Computed values

Compound & Symmetry & System & Functional & Remark & Result \\
\hline
TaN & P$\bar{6}$m2, No. 187 & Li diffusion by exchange with a vacancy, Ta-substitutional, in a pair with V_Ta, rich limits at Δμ$_{i}$ = 0 or zero vacancy formation energy, whichever is reached first, without other compounds & PBEsol on r2SCAN geometries & the same calculation in r2SCAN missed its lab check; a structure wasn't relaxed in its final electronic state; diffusion in real samples may be far faster & Ta-rich activation energy for diffusion via equilibrium vacancies 5.90 eV; N-rich activation energy for diffusion via equilibrium vacancies 3.23 eV \\
parallel GaS bilayer along the AbbA BccB → AbbA CaaC sliding path & - & biaxially strained by -2%, stacking written from the bottom layer up, anion sites capitalized & optB86b-vdW & not checked against measurements & shear domain-wall energy per unit length in the FK model 0.687 eV/nm; tensile domain wall energy γ$_{DW}$ from the Frenkel-Kontorova model 1.132 eV/nm; Frenkel–Kontorova width of a tensile-type domain wall 7.51 nm \\